Q: What does r2SCAN+SOC give for a neutral Ti monovacancy (site 3 of 4) in Ti3Se5 in P-1 (32-atom simulation cell)?
A: The N(E) within ~0.4 eV of EF is 0.520 states/eV per atom.

Task: estimate the PET-MAD-S 1.6 (machine-learned potential) result for neutral C at an interstitial site in Ga4Pt6Sr in P-6m2 (vs. pure elements, 33 atoms/cell).
Answer: E_form 2.97 eV

Task: estimate the r2SCAN+SOC result for the (0001) facet of Lu2O3 (lutetium oxide) in R-3c (9.8 Å thick).
Answer: electron affinity 1.04 eV
Experiment gives Lu2O3 (Ia-3) an electron affinity of 2 eV.

Q: What does optB86b-vdW give for the (110) AlZnPdTi surface in F-43m (6.5 Å thick) (remark: doubtful: it includes the strain energy of another functional's geometry)?
A: The E_surf is 1.61 J/m^2.

Task: estimate the HISS result for the (001) Ti2CoS4 surface in C2/m (5.1 Å thick) (remark: doubtful: it includes the strain energy of another functional's geometry).
Answer: E_surf 1.53 J/m^2

Task: estimate the DFT (r2SCAN) result for Li at the Ag position (site 6 of 6) in CuAg2 in P3m1 (1 of 24 replaced).
Answer: lattice parameter along the a axis 2.818 Å, unit cell dimension c 20.14 Å, mean dopant-site bond length (CN = 12) 2.788 Å and lattice volume change on a per-atom basis -0.607 %

Q: What does DFT (r2SCAN) give for CuCNSe in R3m?
A: The electron effective mass m* is 0.54 m0.

Task: estimate the HISS result for the (110) Ga2GeBi surface in I-42d (10.6 Å thick).
Answer: N(E) within ~0.2 eV of EF 0.280 states/eV per atom

Task: estimate the DFT (r2SCAN) result for Ga at the Hg position in ordered Hg0.8Zn0.2Se0.2Te0.8 in I-4 (1 of 12 replaced).
Answer: lattice parameter along the a axis 10.11 Å, unit cell dimension c 6.396 Å, mean dopant-site bond length (CN = 4) 2.638 Å and lattice volume change on a per-atom basis -0.181 %

Task: estimate the HSEsol+SOC result for the (110) RuWGe2 surface in Fm-3m (4.3 Å thick).
Answer: work function Φ 4.81 eV

Task: estimate the r2SCAN+SOC result for the (11-20) surface of MgHf2C in R-3m (9.8 Å film) (remark: doubtful: it includes the strain energy of another functional's geometry).
Answer: E_surf 2.20 J/m^2

Q: What does DFT (r2SCAN) give for Al2Zn4Ca in I4/mmm?
A: The N(E) within ~0.4 eV of EF is 0.369 states/eV per atom.

Task: estimate the DFT (r2SCAN) result for Sn2Al4La3 in C2/m.
Answer: volume 26.4 Å³ per atom

Q: What does DFT (PBEsol) give for Al at the Ti position in TiSrBaSe4 in P21/m (1 of 4 replaced) (remark: doubtful)?
A: The substitution energy is 1.38 eV.

Q: What does PET-OMat-S (machine-learned potential) give for a neutral Ni monovacancy (next to 4 Al, 4 Cu and 4 Ni) in Al2CuNi3 in Cmmm (vs. pure elements, 36 atoms/cell)?
A: The E_form is 1.43 eV.

Q: What does DFT (r2SCAN) give for LaCdGa2Al4 in P4/mmm?
A: The ΔEf is -0.24 eV/atom.